crystal & case & functional & contribution of molybdenum 4d atomic orbitals to the molecular orbital holding the excess electron in the relaxed anion [%] & contribution of chlorine 3p atomic orbitals to the molecular orbital holding the excess electron in the relaxed anion [%] & r.m.s. radius of the attached electron's orbital in the geometry-optimised anion [Å] \\
\hline
gaseous MoFCl5 & name: pentachlorofluoromolybdenum & ωB97M-V//ωB97X-D3(BJ) & 58 & 39 & 1.8 \\